[rev-vdW-DF2] Ir(cyclo[C(CH2CH2)CHCHCHCH])(chd)* → Ir(chd)* + cyclo[C(CH2CH2)CHCHCHCH]* on Ir(100), chd: 1,3-cyclohexadiene: Ir-C distance in the transition state (breaking bond) = 2.28 Å, magnitude of the transition state's imaginary frequency (rigid slab) = 172 cm-1, net Bader charge on the adsorbate in the transition state = -0.29 e, zero-point correction to the forward barrier = -0.11 eV